First-principles data

crystal & symmetry & system & functional & remark & result \\
\hline
SnGe & P$\bar{1}$ & neutral germanium vacancy defect (site 2 of 3), 24-site supercell & GGA-PBEsol & - & DOS within ~0.4 eV of E$_{F}$ 0.287 states/eV per atom \\
Ca$_{2}$Pd$_{6}$Ge$_{3}$ & P31m & - & HSE06 & - & DOS within ~0.4 eV of E$_{F}$ 0.361 states/eV per atom \\
Rh$_{7}$Pd & Fm$\bar{3}$m & - & vdW-DF-cx & - & DOS within ~0.4 eV of E$_{F}$ 1.559 states/eV per atom \\
Pd6ZnIn5 & C2/m & Ag substituting for Pd (next to 7 In, 6 Pd and 1 Zn), 1 in 12 & HSE06 & - & DOS within ~0.4 eV of E$_{F}$ 0.255 states/eV per atom \\
SiCo3Ge2 & P6/mmm & - & r²SCAN+rVV10 & doubtful & DOS within ~0.4 eV of E$_{F}$ 0.481 states/eV per atom \\
LaZnGa$_{3}$ & I4mm & aluminum-for-gallium substitution (5-fold site), substituted fraction x = 1/15 & HSE06 & - & DOS within ~0.4 eV of E$_{F}$ 0.216 states/eV per atom \\
TaWS$_{3}$Se & Pm & antimony-for-sulfur substitution (site 6 of 6), substituted fraction x = 1/12 & r²SCAN+D3(BJ) & doubtful: the cells may differ in a second way, such as a distortion that only some of them made, so their differences needn't come from the stated change & DOS within ~0.4 eV of E$_{F}$ 0.419 states/eV per atom \\
Sr4Pd5Zn3 & P-6m2 & Cu substituting for Pd (site 2 of 4), 1 in 15 & r²SCAN+rVV10 & - & DOS within ~0.4 eV of E$_{F}$ 0.396 states/eV per atom \\
anti-CdI2-type Ta$_{2}$C & - & tin-for-tantalum substitution, substituted fraction x = 1/18 & optB88-vdW & - & DOS within ~0.4 eV of E$_{F}$ 0.284 states/eV per atom \\
Ta$_{2}$AlC & R3m & - & HSE06 & - & DOS within ~0.4 eV of E$_{F}$ 0.257 states/eV per atom \\
FeRuGa & Pm & - & r²SCAN & - & DOS within ~0.4 eV of E$_{F}$ 0.525 states/eV per atom; spin polarisation of the electronic states near the Fermi level -31.07 %; largest on-site spin moment 3.189 Bohr magnetons; formation energy referenced to the Cmcm phases of Fe$_{2}$Ga and Ru$_{2}$Ga -37.61 meV/atom \\
YV$_{2}$Pd$_{9}$ & P4/mmm & - & r²SCAN & - & DOS within ~0.4 eV of E$_{F}$ 0.754 states/eV per atom; spin polarisation of the electronic states near the Fermi level 60.15 %; largest on-site spin moment 1.399 Bohr magnetons \\
LaYSc6 & P-6m2 & neutral Sc vacancy (site 2 of 2), 24-atom cell & r²SCAN & - & DOS within ~0.4 eV of E$_{F}$ 1.566 states/eV per atom \\
RhZn$_{7}$ & Fm$\bar{3}$m & iridium-for-rhodium substitution, substituted fraction x = 1/4 & OFR2 & - & DOS within ~0.4 eV of E$_{F}$ 0.345 states/eV per atom \\
V$_{2}$GaC MAX phase & - & - & SCAN+rVV10 & - & DOS within ~0.4 eV of E$_{F}$ 0.560 states/eV per atom \\
Ag$_{3}$Cu & P4/nmm & - & SOGGA & - & DOS within ~0.4 eV of E$_{F}$ 0.292 states/eV per atom \\